Task: estimate the GGA-PBE result for the (001) surface of rock-salt sodium chloride (space group Fm-3m, No. 225) (d_slab = 14.0 Å).
Answer: ionization potential 6.74 eV
In experiments on NaCl (Fm-3m), the ionisation energy is 9 eV.